Relaxed structures from a DFT study of the reaction O-H* + ZnEt2 → O-ZnEt* + C2H6 (first ligand exchange) on hydroxylated bixbyite Y2O3(111), with 3.1 bridging OH per nm²

They can include metastable forms and reference structures, such as a clean host or a free molecule. Learned potentials proposed many of the starting structures, and made any amorphous part.

A slab (C4H22O78Y48Zn), relaxed in r2SCAN+rVV10 with the first 49 atoms held:
153
Lattice="14.9658 0 0 -7.4829 12.9608 0 0 0 27.5" pbc="T T F"
H -1.825 3.313 6.002
H 5.525 9.718 6.001
H -3.696 12.884 6
H 0.259 6.599 6.153
H -1.896 9.438 6.152
H 1.63 9.884 6.155
O -1.912 3.443 6.949
O 5.454 9.577 6.948
O -3.539 12.894 6.947
O 0.044 6.606 7.089
O -1.782 9.615 7.089
O 1.737 9.692 7.09
O 3.625 6.319 7.573
O -3.821 6.657 7.573
O 0.195 12.936 7.573
O 10.947 0.073 7.771
O 9.253 3.141 7.771
O 2.074 3.438 7.77
O 5.58 3.372 7.772
O 7.615 6.438 7.772
O 9.425 9.44 7.77
Y -1.958 5.545 8.085
Y 3.656 8.487 8.086
Y -1.699 11.879 8.085
Y 3.739 2.058 8.239
Y 7.326 2.067 8.162
Y 11.31 2.204 8.24
Y 9.509 5.306 8.162
Y 5.612 5.577 8.162
Y 7.398 8.688 8.24
Y 1.765 5.472 8.426
Y -0.001 8.637 8.361
Y -3.624 8.691 8.426
Y 1.857 11.748 8.427
Y 0.221 2.395 8.503
Y -5.519 11.567 8.505
Y 5.295 11.95 8.504
O 1.839 0.818 8.775
O 13.335 1.179 8.775
O 7.274 10.954 8.776
O 5.481 0.798 9.087
O 11.531 4.343 9.086
O -0.263 4.528 9.118
O 5.435 7.81 9.087
O 3.69 10.464 9.118
O -3.429 10.92 9.118
O -1.657 7.545 9.301
O 1.773 7.75 9.302
O -0.12 10.617 9.302
O 7.577 2.307 10.306
O 5.717 5.242 10.301
O 9.176 5.393 10.307
O 11.033 1.927 10.482
O 3.642 2.438 10.471
O 7.779 8.586 10.474
O 2.043 5.154 10.642
O -4.044 8.601 10.638
O 1.992 12.14 10.647
O 0.228 2.157 10.739
O -5.736 11.683 10.733
O 5.503 12.087 10.739
Y 2.103 0.945 11.112
Y 13.097 1.346 11.113
Y 7.252 10.667 11.112
Y 5.62 1.336 11.188
Y 10.989 4.184 11.188
Y 5.835 7.422 11.187
Y 0.017 4.331 11.337
Y -3.739 10.79 11.322
Y 3.731 10.795 11.329
Y 7.484 4.313 11.359
Y 9.13 1.205 11.488
Y 3.98 4.438 11.466
Y 1.891 7.288 11.539
Y 9.333 7.295 11.473
Y -2.117 7.684 11.526
Y 0.222 10.921 11.545
O -0.224 6.506 11.897
O 1.981 9.507 11.929
O -1.759 9.895 11.917
O 4.026 0.018 12
O 12.937 3.487 12.031
O 5.493 9.462 12.009
O 7.188 0.052 12.186
O 11.3 6.179 12.196
O 3.953 6.696 12.175
O 5.795 3.223 12.383
O 9.275 3.38 12.386
O 7.389 6.335 12.381
O 1.64 1.101 13.345
O 7.617 10.99 13.35
O 13.189 0.891 13.363
O 3.442 4.265 13.54
O -4.059 10.657 13.52
O 3.77 11.133 13.538
O 9.535 0.825 13.589
O 0.269 4.177 13.583
O 9.462 7.849 13.576
O -1.888 7.778 13.835
O 0.193 10.635 13.842
O 1.656 7.422 13.877
Y -0.225 6.311 14.139
Y -1.747 3.144 14.22
Y 2.178 9.648 14.173
Y 5.623 9.857 14.217
Y -1.996 10.004 14.173
Y -3.869 12.894 14.205
Y 0.004 0.003 14.294
Y 3.688 6.402 14.436
Y 11.141 6.606 14.404
Y 0.08 12.887 14.422
Y 9.342 3.04 14.535
Y 5.453 3.316 14.536
Y 7.623 6.576 14.533
Y 11.315 0.144 14.579
Y 1.988 3.087 14.582
Y 9.169 9.744 14.573
O 7.344 2.174 14.915
O 9.365 5.257 14.875
O 5.73 5.484 14.897
O 4.021 8.56 14.866
O -1.953 12.133 14.865
O -2.065 5.207 15.002
O 3.829 1.945 15.07
O 11.359 2.329 15.088
O 7.282 8.679 15.093
O -0.047 2.041 15.563
O -3.877 8.791 15.649
O 5.742 11.906 15.564
O -5.702 11.986 15.563
H -0.121 8.915 15.725
O 2.026 11.964 15.694
O 2.314 5.024 15.836
H 0.797 6.72 16.441
H -0.263 2.042 16.5
H 5.845 11.699 16.497
H -5.558 12.165 16.496
H -3.743 8.653 16.591
H 1.945 11.817 16.64
Zn -1.885 6.231 16.743
H 2.144 5.194 16.764
C -0.106 8.637 16.788
H 10.469 6.402 17.04
C -0.091 7.112 16.954
H 11.152 3.966 17.203
H -0.982 9.105 17.249
H 0.778 9.127 17.216
C 11.33 6.096 17.651
H 0.115 6.881 18.007
C 11.106 4.635 18.067
H -3.669 6.749 18.531
H 10.136 4.482 18.554
H 11.871 4.296 18.773

A slab (C4H22O78Y48Zn), relaxed in r2SCAN+rVV10 with the first 49 atoms held:
153
Lattice="14.9658 0 0 -7.4829 12.9608 0 0 0 27.5" pbc="T T F"
H -1.825 3.313 6.002
H 5.525 9.718 6.001
H -3.696 12.884 6
H 0.259 6.599 6.153
H -1.896 9.438 6.152
H 1.63 9.884 6.155
O -1.912 3.443 6.949
O 5.454 9.577 6.948
O -3.539 12.894 6.947
O 0.044 6.606 7.089
O -1.782 9.615 7.089
O 1.737 9.692 7.09
O 3.625 6.319 7.573
O -3.821 6.657 7.573
O 0.195 12.936 7.573
O 10.947 0.073 7.771
O 9.253 3.141 7.771
O 2.074 3.438 7.77
O 5.58 3.372 7.772
O 7.615 6.438 7.772
O 9.425 9.44 7.77
Y -1.958 5.545 8.085
Y 3.656 8.487 8.086
Y -1.699 11.879 8.085
Y 3.739 2.058 8.239
Y 7.326 2.067 8.162
Y 11.31 2.204 8.24
Y 9.509 5.306 8.162
Y 5.612 5.577 8.162
Y 7.398 8.688 8.24
Y 1.765 5.472 8.426
Y -0.001 8.637 8.361
Y -3.624 8.691 8.426
Y 1.857 11.748 8.427
Y 0.221 2.395 8.503
Y -5.519 11.567 8.505
Y 5.295 11.95 8.504
O 1.839 0.818 8.775
O 13.335 1.179 8.775
O 7.274 10.954 8.776
O 5.481 0.798 9.087
O 11.531 4.343 9.086
O -0.263 4.528 9.118
O 5.435 7.81 9.087
O 3.69 10.464 9.118
O -3.429 10.92 9.118
O -1.657 7.545 9.301
O 1.773 7.75 9.302
O -0.12 10.617 9.302
O 7.574 2.308 10.308
O 5.71 5.241 10.304
O 9.174 5.393 10.308
O 11.029 1.926 10.481
O 3.641 2.44 10.475
O 7.781 8.583 10.476
O 2.045 5.155 10.642
O -4.039 8.599 10.643
O 1.99 12.145 10.645
O 0.227 2.155 10.737
O -5.735 11.682 10.733
O 5.506 12.087 10.737
Y 2.101 0.944 11.112
Y 13.096 1.346 11.112
Y 7.253 10.666 11.112
Y 5.617 1.337 11.189
Y 10.986 4.183 11.188
Y 5.836 7.422 11.187
Y 0.011 4.332 11.33
Y -3.738 10.787 11.324
Y 3.733 10.801 11.325
Y 7.481 4.313 11.36
Y 9.127 1.207 11.49
Y 3.976 4.439 11.478
Y 1.888 7.296 11.533
Y 9.337 7.294 11.478
Y -2.105 7.676 11.538
Y 0.221 10.924 11.542
O -0.216 6.5 11.905
O 1.979 9.521 11.917
O -1.755 9.891 11.918
O 4.024 0.019 12.004
O 12.928 3.483 12.026
O 5.492 9.461 12.008
O 7.186 0.052 12.19
O 11.307 6.176 12.203
O 3.952 6.697 12.179
O 5.789 3.225 12.388
O 9.27 3.381 12.388
O 7.387 6.333 12.387
O 1.638 1.106 13.346
O 7.619 10.988 13.35
O 13.189 0.89 13.361
O -4.056 10.656 13.523
O 3.777 11.14 13.531
O 9.532 0.825 13.592
O 0.259 4.146 13.552
O 3.44 4.274 13.565
O 9.472 7.843 13.58
O 1.663 7.457 13.841
O -1.864 7.771 13.851
O 0.19 10.631 13.855
Y -1.749 3.142 14.213
Y -0.177 6.283 14.162
Y 2.181 9.662 14.161
Y 5.625 9.858 14.215
Y -1.986 9.997 14.169
Y -3.869 12.896 14.21
Y 0.004 0 14.293
Y 3.667 6.42 14.426
Y -3.809 6.604 14.41
Y 0.078 12.888 14.426
Y 9.34 3.04 14.538
Y 5.447 3.319 14.54
Y 7.621 6.571 14.539
Y 11.316 0.145 14.579
Y 1.963 3.088 14.575
Y 9.173 9.737 14.576
O 7.34 2.176 14.916
O 9.371 5.257 14.882
O 5.714 5.488 14.913
O 4.019 8.569 14.868
O -1.954 12.135 14.864
O -2.033 5.205 15.02
O 3.812 1.958 15.083
O 11.357 2.329 15.081
O 7.282 8.675 15.088
O -0.05 2.039 15.563
O 5.744 11.905 15.563
O -5.703 11.985 15.562
O 2.026 5.159 15.709
O -3.891 8.766 15.659
O 2.032 11.958 15.692
H 0.637 7.347 16.218
H -0.272 2.046 16.498
H 5.847 11.696 16.495
H -5.56 12.17 16.494
H 1.807 5.385 16.616
H -3.74 8.659 16.603
H -1.168 9.192 16.626
H 1.956 11.806 16.637
Zn -1.852 6.209 16.765
C -0.155 7.272 16.979
H 10.526 6.355 17.102
H 11.189 3.906 17.194
C -0.55 8.699 17.387
H 0.31 9.356 17.568
C 11.384 6.021 17.703
H 0.37 6.81 17.827
C 11.147 4.551 18.076
H -1.155 8.702 18.296
H 10.174 4.392 18.556
H -3.608 6.65 18.601
H 11.907 4.186 18.775

A slab (C4H22O78Y48Zn), relaxed in r2SCAN+rVV10 with the first 49 atoms held:
153
Lattice="14.9658 0 0 -7.4829 12.9608 0 0 0 27.5" pbc="T T F"
H -1.825 3.313 6.002
H 5.525 9.718 6.001
H -3.696 12.884 6
H 0.259 6.599 6.153
H -1.896 9.438 6.152
H 1.63 9.884 6.155
O -1.912 3.443 6.949
O 5.454 9.577 6.948
O -3.539 12.894 6.947
O 0.044 6.606 7.089
O -1.782 9.615 7.089
O 1.737 9.692 7.09
O 3.625 6.319 7.573
O -3.821 6.657 7.573
O 0.195 12.936 7.573
O 10.947 0.073 7.771
O 9.253 3.141 7.771
O 2.074 3.438 7.77
O 5.58 3.372 7.772
O 7.615 6.438 7.772
O 9.425 9.44 7.77
Y -1.958 5.545 8.085
Y 3.656 8.487 8.086
Y -1.699 11.879 8.085
Y 3.739 2.058 8.239
Y 7.326 2.067 8.162
Y 11.31 2.204 8.24
Y 9.509 5.306 8.162
Y 5.612 5.577 8.162
Y 7.398 8.688 8.24
Y 1.765 5.472 8.426
Y -0.001 8.637 8.361
Y -3.624 8.691 8.426
Y 1.857 11.748 8.427
Y 0.221 2.395 8.503
Y -5.519 11.567 8.505
Y 5.295 11.95 8.504
O 1.839 0.818 8.775
O 13.335 1.179 8.775
O 7.274 10.954 8.776
O 5.481 0.798 9.087
O 11.531 4.343 9.086
O -0.263 4.528 9.118
O 5.435 7.81 9.087
O 3.69 10.464 9.118
O -3.429 10.92 9.118
O -1.657 7.545 9.301
O 1.773 7.75 9.302
O -0.12 10.617 9.302
O 7.57 2.315 10.307
O 5.706 5.244 10.309
O 9.174 5.403 10.311
O 11.027 1.928 10.475
O 3.641 2.443 10.475
O 7.78 8.581 10.48
O 2.044 5.157 10.641
O -4.041 8.608 10.648
O 1.993 12.146 10.642
O 0.23 2.148 10.732
O -5.736 11.684 10.736
O 5.507 12.079 10.734
Y 2.103 0.947 11.112
Y 13.094 1.345 11.109
Y 7.256 10.661 11.111
Y 5.619 1.341 11.189
Y 10.992 4.192 11.19
Y 5.841 7.416 11.194
Y 0.006 4.321 11.323
Y -3.738 10.793 11.321
Y 3.733 10.8 11.318
Y 7.484 4.321 11.366
Y 9.13 1.215 11.482
Y 3.972 4.44 11.483
Y 1.874 7.294 11.533
Y 9.339 7.296 11.503
Y -2.103 7.686 11.537
Y 0.228 10.935 11.536
O -0.224 6.486 11.912
O 1.977 9.52 11.912
O -1.751 9.908 11.911
O 4.027 0.021 12.008
O 12.931 3.475 12.006
O 5.494 9.462 12.012
O 7.188 0.057 12.187
O 11.312 6.199 12.194
O 3.939 6.703 12.178
O 5.783 3.227 12.389
O 9.275 3.381 12.382
O 7.391 6.332 12.406
O 13.191 0.867 13.337
O 1.648 1.106 13.346
O 7.626 10.956 13.362
O 0.274 4.121 13.53
O -4.047 10.657 13.531
O 3.778 11.127 13.528
O 9.537 0.822 13.579
O 3.428 4.282 13.576
O 9.447 7.845 13.613
O 1.642 7.47 13.855
O -1.833 7.806 13.856
O 0.202 10.64 13.855
Y -1.964 10.016 14.149
Y -1.756 3.156 14.214
Y -0.201 6.238 14.151
Y 2.181 9.655 14.152
Y 5.605 9.895 14.203
Y -3.861 12.911 14.217
Y 0.002 0 14.284
Y 3.652 6.423 14.41
Y -3.729 6.575 14.426
Y 0.091 12.904 14.425
Y 9.362 3.035 14.532
Y 5.452 3.327 14.539
Y 11.325 0.148 14.574
Y 1.951 3.082 14.575
Y 7.666 6.537 14.586
Y 9.209 9.746 14.575
O 7.348 2.189 14.912
O -2.061 5.197 14.871
O 9.421 5.24 14.869
O 5.703 5.502 14.87
O 4.041 8.561 14.863
O -1.944 12.147 14.866
O 3.813 1.97 15.091
O 11.361 2.308 15.087
O 7.268 8.691 15.196
O 5.744 11.936 15.524
O -0.047 2.027 15.555
O -5.686 11.988 15.558
O 1.881 5.217 15.691
O -3.904 8.727 15.702
O 2.033 11.969 15.689
H -0.279 2.015 16.488
H 5.836 11.694 16.451
H -5.585 12.18 16.495
H 1.808 5.344 16.64
H 1.987 11.83 16.638
H -3.756 8.736 16.651
H 8.032 5.789 16.936
Zn 6.664 8.188 17.073
H 4.983 10.127 17.325
H 5.603 5.213 17.465
C 7.415 6.41 17.604
H 7.402 11.129 17.618
C 5.761 9.702 17.974
C 6.33 5.517 18.224
H 8.133 6.687 18.39
C 6.751 10.784 18.434
H 6.736 4.605 18.677
H 5.213 9.335 18.849
H 6.272 11.675 18.862
H 5.778 6.046 19.006
H 7.423 10.396 19.204

A slab (C4H22O78Y48Zn), relaxed in r2SCAN+rVV10 with the first 49 atoms held:
153
Lattice="14.9658 0 0 -7.4829 12.9608 0 0 0 27.5" pbc="T T F"
H -1.825 3.313 6.002
H 5.525 9.718 6.001
H -3.696 12.884 6
H 0.259 6.599 6.153
H -1.896 9.438 6.152
H 1.63 9.884 6.155
O -1.912 3.443 6.949
O 5.454 9.578 6.948
O -3.539 12.894 6.947
O 0.044 6.606 7.089
O -1.782 9.615 7.089
O 1.737 9.692 7.09
O 3.625 6.319 7.573
O -3.821 6.657 7.573
O 0.195 12.936 7.573
O 10.947 0.073 7.771
O 9.253 3.142 7.771
O 2.074 3.438 7.77
O 5.58 3.372 7.772
O 7.615 6.438 7.772
O 9.425 9.44 7.77
Y -1.958 5.546 8.085
Y 3.656 8.487 8.086
Y -1.699 11.879 8.085
Y 3.739 2.058 8.239
Y 7.326 2.067 8.162
Y 11.31 2.204 8.24
Y 9.509 5.306 8.162
Y 5.612 5.577 8.162
Y 7.398 8.688 8.24
Y 1.765 5.472 8.426
Y -0.001 8.637 8.362
Y -3.624 8.691 8.426
Y 1.857 11.748 8.427
Y 0.221 2.395 8.503
Y -5.519 11.567 8.505
Y 5.295 11.95 8.504
O 1.839 0.818 8.775
O 13.334 1.179 8.775
O 7.274 10.954 8.776
O 5.481 0.798 9.087
O 11.531 4.343 9.086
O -0.264 4.528 9.118
O 5.435 7.81 9.087
O 3.69 10.464 9.118
O -3.429 10.92 9.118
O -1.657 7.545 9.301
O 1.773 7.75 9.302
O -0.12 10.617 9.302
O 7.568 2.315 10.307
O 5.699 5.243 10.308
O 9.171 5.394 10.306
O 11.025 1.926 10.477
O 3.639 2.443 10.479
O 7.778 8.582 10.477
O 2.044 5.157 10.643
O -4.039 8.607 10.643
O 1.988 12.152 10.643
O 0.231 2.144 10.734
O -5.729 11.682 10.737
O 5.503 12.081 10.734
Y 2.1 0.943 11.109
Y 13.094 1.342 11.112
Y 7.252 10.664 11.114
Y 5.613 1.349 11.188
Y 10.993 4.19 11.189
Y 5.835 7.423 11.189
Y 0.005 4.32 11.325
Y -3.734 10.783 11.33
Y 3.732 10.8 11.327
Y 7.481 4.321 11.359
Y 9.131 1.221 11.479
Y 3.969 4.446 11.489
Y 1.872 7.295 11.538
Y 9.343 7.294 11.485
Y -2.105 7.673 11.53
Y 0.223 10.938 11.532
O -0.224 6.48 11.913
O 1.968 9.522 11.914
O -1.743 9.891 11.9
O 4.029 0.022 12.021
O 12.932 3.469 12.007
O 5.488 9.462 12.008
O 7.178 0.07 12.195
O 11.311 6.186 12.185
O 3.94 6.705 12.189
O 5.783 3.234 12.392
O 9.272 3.39 12.39
O 7.386 6.332 12.391
O 13.182 0.865 13.35
O 7.622 10.984 13.346
O 1.65 1.097 13.354
O 0.275 4.118 13.531
O 3.764 11.135 13.534
O 9.535 0.827 13.579
O 3.432 4.29 13.588
O 9.476 7.843 13.577
O -4.011 10.663 13.55
O -1.843 7.791 13.84
O 0.189 10.68 13.834
O 1.632 7.469 13.854
Y -1.761 3.156 14.216
Y -0.206 6.235 14.156
Y 2.164 9.66 14.158
Y 5.622 9.857 14.216
Y -1.942 9.965 14.154
Y -3.907 12.914 14.209
Y 7.478 12.954 14.296
Y 3.648 6.436 14.427
Y -3.748 6.577 14.429
Y 0.125 12.925 14.406
Y 9.356 3.061 14.543
Y 5.45 3.335 14.542
Y 7.639 6.579 14.543
Y 11.324 0.147 14.574
Y 1.95 3.089 14.58
Y 9.183 9.724 14.578
O 7.348 2.188 14.918
O -2.07 5.194 14.867
O 9.384 5.264 14.916
O 5.705 5.503 14.917
O 4.004 8.576 14.868
O -1.956 12.159 14.993
O 3.816 1.964 15.077
O 11.349 2.315 15.087
O 7.28 8.677 15.085
O -5.71 11.983 15.541
O -0.05 2.035 15.559
O 5.738 11.901 15.561
O 1.874 5.216 15.695
O -3.953 8.684 15.696
O 2.017 12.01 15.697
H -0.911 9.044 16.173
H -0.262 2.037 16.496
H 5.856 11.698 16.493
H -5.513 12.139 16.471
H 1.781 5.351 16.642
H -3.682 8.748 16.616
H 1.938 11.854 16.642
Zn -2.176 11.428 16.848
C -0.952 9.809 16.97
H 0.064 10.232 16.974
H 3.515 0.205 17.446
C -3.448 12.382 18.014
H -5.039 10.856 18.068
H -2.179 8.582 18.308
C -1.193 9.056 18.287
H -0.458 8.266 18.478
C -4.444 11.476 18.751
H -2.864 12.94 18.755
H -1.162 9.738 19.14
H -3.926 10.773 19.408
H -5.153 12.032 19.376

A slab (C2H16O78Y48Zn), relaxed in r2SCAN+rVV10 with the first 49 atoms held:
145
Lattice="14.9658 0 0 -7.4829 12.9608 0 0 0 27.5" pbc="T T F"
H -1.825 3.313 6.002
H 5.525 9.718 6.001
H -3.696 12.884 6
H 0.259 6.599 6.153
H -1.896 9.438 6.152
H 1.63 9.884 6.155
O -1.912 3.443 6.949
O 5.454 9.577 6.948
O -3.539 12.894 6.947
O 0.044 6.606 7.089
O -1.782 9.615 7.089
O 1.737 9.692 7.09
O 3.625 6.319 7.573
O -3.821 6.657 7.573
O 0.195 12.936 7.573
O 10.947 0.073 7.771
O 9.253 3.141 7.771
O 2.074 3.438 7.77
O 5.58 3.372 7.772
O 7.615 6.438 7.772
O 9.425 9.44 7.77
Y -1.958 5.545 8.085
Y 3.656 8.487 8.086
Y -1.699 11.879 8.085
Y 3.739 2.058 8.239
Y 7.326 2.067 8.162
Y 11.31 2.204 8.24
Y 9.509 5.306 8.162
Y 5.612 5.577 8.162
Y 7.398 8.688 8.24
Y 1.765 5.472 8.426
Y -0.001 8.637 8.361
Y -3.624 8.691 8.426
Y 1.857 11.748 8.427
Y 0.221 2.395 8.503
Y -5.519 11.567 8.505
Y 5.295 11.95 8.504
O 1.839 0.818 8.775
O 13.335 1.179 8.775
O 7.274 10.954 8.776
O 5.481 0.798 9.087
O 11.531 4.343 9.086
O -0.263 4.528 9.118
O 5.435 7.81 9.087
O 3.69 10.464 9.118
O -3.429 10.92 9.118
O -1.657 7.545 9.301
O 1.773 7.75 9.302
O -0.12 10.617 9.302
O 7.581 2.32 10.319
O 5.713 5.239 10.314
O 9.168 5.405 10.321
O 11.025 1.931 10.481
O 3.644 2.443 10.482
O 7.784 8.567 10.472
O 2.045 5.154 10.644
O 1.984 12.156 10.638
O 0.228 2.144 10.735
O -4.045 8.605 10.654
O -5.724 11.684 10.723
O 5.503 12.085 10.73
Y 2.102 0.942 11.121
Y 13.092 1.34 11.118
Y 7.261 10.661 11.086
Y 5.625 1.346 11.192
Y 10.993 4.189 11.193
Y 5.833 7.411 11.181
Y 0.005 4.315 11.325
Y -3.731 10.797 11.318
Y 3.719 10.81 11.303
Y 7.488 4.319 11.387
Y 9.142 1.212 11.515
Y 3.973 4.438 11.492
Y 1.871 7.292 11.537
Y 9.333 7.298 11.509
Y -2.105 7.683 11.539
Y 0.222 10.935 11.538
O -0.227 6.477 11.911
O 1.967 9.519 11.906
O 5.479 9.465 11.936
O -1.749 9.899 11.909
O 4.036 0.024 12.008
O 12.927 3.47 12.014
O 7.198 0.065 12.202
O 11.293 6.2 12.21
O 3.94 6.698 12.185
O 5.788 3.232 12.403
O 9.286 3.388 12.413
O 7.374 6.347 12.443
O 7.678 10.939 13.294
O 13.18 0.856 13.358
O 1.65 1.086 13.359
O 0.271 4.109 13.532
O -4.025 10.67 13.525
O 3.764 11.129 13.507
O 9.574 0.803 13.616
O 3.439 4.282 13.592
O 9.408 7.846 13.635
O -1.839 7.791 13.847
O 1.632 7.462 13.858
O 0.196 10.638 13.85
Y 5.593 9.888 14.113
Y -1.759 3.133 14.224
Y -0.208 6.224 14.15
Y 2.177 9.658 14.151
Y -1.965 10.009 14.158
Y -3.856 12.914 14.218
Y 7.451 12.902 14.305
Y 3.642 6.426 14.421
Y -3.735 6.576 14.432
Y 0.103 12.894 14.433
Y 11.37 0.092 14.631
Y 9.372 3.036 14.563
Y 1.948 3.061 14.569
Y 5.462 3.338 14.554
Y 7.635 6.619 14.6
Y 9.235 9.764 14.563
O 4.035 8.562 14.827
O 7.362 2.187 14.922
O -2.085 5.184 14.865
O 9.342 5.282 14.938
O 5.719 5.522 14.941
O -1.937 12.145 14.875
O 3.828 1.973 15.095
O 11.368 2.283 15.124
O 7.271 8.881 15.335
O 5.882 11.689 15.508
O -0.049 2.008 15.555
O -5.69 11.967 15.574
O 1.86 5.21 15.689
O -3.834 8.745 15.659
O 2.045 11.899 15.694
H -0.278 1.983 16.488
H -5.604 12.145 16.515
H 1.774 5.329 16.639
H -3.756 8.768 16.617
H 1.994 11.751 16.642
Zn 6.83 10.517 16.688
H 8.917 8.603 17.845
H -5.21 10.151 17.839
C 9.003 9.558 18.372
C 7.655 10.281 18.437
H 7.765 11.243 18.948
H 6.956 9.699 19.046
H 9.416 9.348 19.364

A slab (C2H16O78Y48Zn), relaxed in r2SCAN+rVV10 with the first 49 atoms held:
145
Lattice="14.9658 0 0 -7.4829 12.9608 0 0 0 27.5" pbc="T T F"
H -1.825 3.313 6.002
H 5.525 9.718 6.001
H -3.696 12.884 6
H 0.259 6.599 6.153
H -1.896 9.438 6.152
H 1.63 9.884 6.155
O -1.912 3.443 6.949
O 5.454 9.577 6.948
O -3.539 12.894 6.947
O 0.044 6.606 7.089
O -1.782 9.615 7.089
O 1.737 9.692 7.09
O 3.625 6.319 7.573
O -3.821 6.657 7.573
O 0.195 12.936 7.573
O 10.947 0.073 7.771
O 9.253 3.141 7.771
O 2.074 3.438 7.77
O 5.58 3.372 7.772
O 7.615 6.438 7.772
O 9.425 9.44 7.77
Y -1.958 5.545 8.085
Y 3.656 8.487 8.086
Y -1.699 11.879 8.085
Y 3.739 2.058 8.239
Y 7.326 2.067 8.162
Y 11.31 2.204 8.24
Y 9.509 5.306 8.162
Y 5.612 5.577 8.162
Y 7.398 8.688 8.24
Y 1.765 5.472 8.426
Y -0.001 8.637 8.361
Y -3.624 8.691 8.426
Y 1.857 11.748 8.427
Y 0.221 2.395 8.503
Y -5.519 11.567 8.505
Y 5.295 11.95 8.504
O 1.839 0.818 8.775
O 13.335 1.179 8.775
O 7.274 10.954 8.776
O 5.481 0.798 9.087
O 11.531 4.343 9.086
O -0.263 4.528 9.118
O 5.435 7.81 9.087
O 3.69 10.464 9.118
O -3.429 10.92 9.118
O -1.657 7.545 9.301
O 1.773 7.75 9.302
O -0.12 10.617 9.302
O 7.582 2.32 10.319
O 5.713 5.239 10.314
O 9.168 5.407 10.321
O 11.026 1.932 10.481
O 3.644 2.442 10.482
O 7.783 8.566 10.473
O 2.045 5.154 10.645
O 1.984 12.156 10.637
O 0.228 2.145 10.735
O -4.046 8.605 10.655
O -5.723 11.683 10.723
O 5.503 12.085 10.729
Y 2.102 0.942 11.125
Y 13.093 1.341 11.119
Y 7.261 10.661 11.085
Y 5.626 1.345 11.192
Y 10.994 4.19 11.193
Y 5.831 7.411 11.182
Y 0.005 4.314 11.326
Y -3.728 10.799 11.315
Y 3.718 10.809 11.299
Y 7.488 4.318 11.387
Y 9.144 1.212 11.516
Y 3.972 4.438 11.493
Y 1.87 7.291 11.537
Y 9.33 7.299 11.509
Y -2.107 7.682 11.54
Y 0.226 10.937 11.535
O -0.23 6.478 11.914
O 1.967 9.517 11.903
O 5.478 9.467 11.933
O -1.745 9.898 11.907
O 4.038 0.022 12.008
O 12.927 3.473 12.014
O 7.201 0.066 12.202
O 11.289 6.204 12.213
O 3.938 6.698 12.185
O 5.789 3.231 12.404
O 9.288 3.388 12.413
O 7.371 6.345 12.447
O 7.68 10.93 13.293
O 13.185 0.862 13.354
O 1.654 1.085 13.36
O 0.272 4.111 13.534
O -4.014 10.666 13.523
O 3.756 11.128 13.501
O 9.579 0.803 13.617
O 3.441 4.282 13.593
O 9.392 7.846 13.638
O 0.2 10.639 13.847
O 1.631 7.461 13.86
O -1.845 7.795 13.855
Y 2.177 9.656 14.149
Y 5.583 9.907 14.11
Y -1.757 3.129 14.227
Y -0.21 6.224 14.152
Y -1.953 10.014 14.151
Y -3.853 12.917 14.221
Y 7.446 12.896 14.318
Y 3.642 6.425 14.422
Y -3.739 6.575 14.436
Y 0.109 12.894 14.434
Y 9.245 9.774 14.549
Y 11.385 0.085 14.637
Y 9.378 3.027 14.562
Y 1.948 3.058 14.571
Y 5.465 3.339 14.555
Y 7.638 6.611 14.603
O 4.04 8.562 14.823
O 7.365 2.186 14.921
O -2.09 5.184 14.864
O 9.336 5.278 14.936
O 5.721 5.524 14.945
O -1.931 12.145 14.874
O 3.832 1.974 15.094
O 11.374 2.278 15.129
O 7.272 8.911 15.385
O 5.872 11.693 15.478
O -0.048 2.006 15.556
O -5.675 11.961 15.564
O 1.862 5.21 15.691
O -3.873 8.731 15.682
O 2.047 11.893 15.691
H -0.273 1.958 16.49
H -5.61 12.114 16.511
H 1.776 5.325 16.641
H -3.75 8.758 16.634
H 2 11.747 16.64
Zn 6.886 10.424 16.656
H 0.533 0.033 18.032
C 7.511 10.901 18.445
H 8.545 10.565 18.589
H 6.371 12.757 18.586
C 7.397 12.404 18.719
H 6.923 10.345 19.182
H -7.256 12.675 19.733
